First-principles data

r²SCAN+rVV10 run on PN4H8Cl (space group Pbcn, orthorhombic) finished: N–H nearest-neighbor distance = 1.01 Å, P–N nearest-neighbor distance = 1.61 Å, H–Cl nearest-neighbor distance = 2.28 Å
r2SCAN run on MnRh5B2 (space group Immm, orthorhombic) finished: Rh–B nearest-neighbor distance = 2.12 Å, Mn–Rh nearest-neighbor distance = 2.77 Å